Computed values

Compound, System, Theory, Remark, Result
the aqueous cleavage of the Ga-O bond of Ga(OH)2(H2O)-OGa(OH)2(H2O) (a cluster model of Ga2O3) by F⁻, "3 further explicit waters, etchant at 1 mol/L, a path on which the metal first binds the new group", ωB97M-V/C-PCM//B3LYP-D4, "this method missed its lab check; the metal has fewer neighbors than in many solids, so may react far more easily than its film; the metal may hold too few waters; ωB97M-V's barriers on metals are below measured ones; forms with a further bridge, which can be much lower, were left out", Δ‡G at 25 °C (greatest increase from the reactants or any preceding local minimum) 24.9 kJ/mol; log10(k_Eyring/s⁻¹) per bond at 25 °C with 1 mol/L etchant 8.4
polar o-phase (Pca21) Hf0.5Zr0.5O2 (100) film with 6 layers of metal ions and vacuum on both sides, "polar axis c, Hf and Zr in alternate planes, with 1 HCl taken up on each face per 26 Å² cell", r²SCAN+rVV10, not checked against measurements; sensitive to the arrangement of H, "ΔE_vac (P+ surface minus P− surface) -0.22 eV; ionisation energy change ΔIE from the bare film (bulk band-edge reference, two-face average) 0.57 eV"